Simulation summary

We ran r2SCAN meta-GGA on MgPd3Co2 [P-3m1] and found that its ΔHf is -0.15 eV atom⁻¹. We ran PET-OMAD-S (machine-learned potential) on Rb4Au4SeS3 [Imm2] and found that its ΔHf is -0.71 eV atom⁻¹. We ran r2SCAN meta-GGA on K2CaBr4 [C2/m] and found that its ΔHf is -2.23 eV atom⁻¹. We ran PET-OMat-S (machine-learned potential) on YTl2InCl6 [R3] and found that its ΔHf is -1.70 eV atom⁻¹. We ran vdW-DF2 on NbTi3C4 [Pmmm] and found that its ΔHf is -0.86 eV atom⁻¹. We ran HSE06 hybrid DFT on ZnInGaHfN4 [Pm] and found that its ΔHf is -0.52 eV atom⁻¹. We ran MACE-MPA-0 (machine-learned potential) on Si3O4 [P2_1/c] (remark: doubtful: it includes the strain energy of another functional's geometry) and found that its ΔHf is -2.01 eV atom⁻¹. We ran r2SCAN meta-GGA on MgB2SeS3 [Cm] and found that its ΔHf is -0.67 eV atom⁻¹. When MgPbF6 [R-3] is calculated with HSE06 hybrid DFT (remark: doubtful: it includes the strain energy of another functional's geometry), the ΔHf is -2.61 eV atom⁻¹. We ran GAM on ZnO [P6_3/m] and found that its ΔHf is -1.25 eV atom⁻¹. In experiments on ZnO (zincite, P63mc), the formation enthalpy is -348.3 kJ/mol (298 K). We ran r2SCAN meta-GGA on Ag2Cu3Al2 [C2/m] and found that its ΔHf is -0.10 eV atom⁻¹. When Li3TaO4 [I-42m] is calculated with HSE06 hybrid DFT, the ΔHf is -2.53 eV atom⁻¹. We ran r2SCAN meta-GGA on WNi2Al [P4/mmm] and found that its ΔHf is -0.27 eV atom⁻¹. We ran HSE06+D3(BJ) on AsPO2F6 [P-1] and found that its ΔHf is -2.28 eV atom⁻¹. We ran rev-vdW-DF2 on CH2As4 [Pm] and found that its ΔHf is 0.37 eV atom⁻¹. We ran HSE06 hybrid DFT on In3AsSb2 [P-4m2] (remark: doubtful: it includes the strain energy of another functional's geometry) and found that its ΔHf is -0.25 eV atom⁻¹.